Crystal, Case, Method, Remark, "Energy of the initial state relative to the neutral dangling bond alone, H2 in the gas and an electron at the conduction edge of 4H-SiC [eV]", "Energy of the transition state relative to the neutral dangling bond alone, H2 in the gas and an electron at the conduction edge of 4H-SiC [eV]", "Energy of the final state relative to the neutral dangling bond alone, H2 in the gas and an electron at the conduction edge of 4H-SiC [eV]"
a Si dangling bond (backed by two C and one N) near the interface of nitrided SiO2 on 4H-SiC(11-20), "0.6 Å into the 4H-SiC from interface 2, total charge -1, reaction: Si-H + H in a bond of the channel → bare Si + H2", r²SCAN, one path at one site in one model; the bonds that change differ from those named; the same calculation in HSE06 missed its lab check, -0.67, 0.86, 0.34